Calculated properties

Calculations on a Ga atom (bonded to 4 O at 1.81 to 1.87 Å) in amorphous InGaZnO4 quenched at 270 K/ps (pristine structure from quench run 1) with r2SCAN with semicore states (remark: such values missed their lab check; a learned potential made the glass) yield a C_Q(⁷¹Ga) of -9.3 MHz.